Computed values

| formula | symmetry | case | functional | integrated spin density summed over all Al sites [electrons] | integrated spin density summed over all Mg sites [electrons] | integrated spin density summed over all N sites [electrons] | integrated spin density summed over all Si sites [electrons] |
|---|---|---|---|---|---|---|---|
| wurtzite aluminum nitride | #186 | Mg(Al)–Si(Al) center, +1 charge state, S = 1/2, symmetry close to C1 | r2SCAN on HSE06 geometries | -0.01 | 0.02 | 0.99 | 0.00 |